Simulation summary

TiCoCuAl (F-43m) was studied in LDA, where its calculated band gap equals 0.00 eV.
Within HSE, VWMnGe (F-43m) (remark: not the ground state; doubtful) is found to have a calculated band gap of 0.00 eV.
Within optB86b-vdW, Ru3Ni3GeSi5 (P4mm) is found to have a ΔHf of -0.39 eV atom⁻¹.
Within r²SCAN, Sn2PbCdSe4 (Cmmm) is found to have a ΔHf of -0.53 eV atom⁻¹.